Calculated properties

Within RPBE, a (001) film of cobalt metal (Co) (≈9 Å thick, Co → Cu substitution at the outermost Co sites) is found to have a work function φ of 4.38 eV.
Within LDA, ordered Zr0.5Ti0.5Si2 (010) (Amm2) (slab thickness = 3.6 Å) is found to have a work function φ of 4.58 eV.
Within PBEsol, the (11-20) surface of HfTaN2 (P-6m2) (4.5 Å film) is found to have a work function φ of 3.99 eV.
Within PBE, CrNbC2 (11-20) (P-6m2) (slab thickness = 4.4 Å) (remark: doubtful) is found to have a work function φ of 3.92 eV.